Simulation summary

Q: What does crystal optics for second-harmonic generation (r2SCAN+rVV10's bands, shifted to HSE06's gap) give for triclinic La4Be5B11O27F in P1, triclinic (wavelength: 1064)?
A: The walk-off angle ρ for the best phase-matched direction at 1064 nm is 0.5 deg, the birefringence (λ = 1064 nm) is 0.024 and the shortest phase-matched second-harmonic wavelength is 403 nm.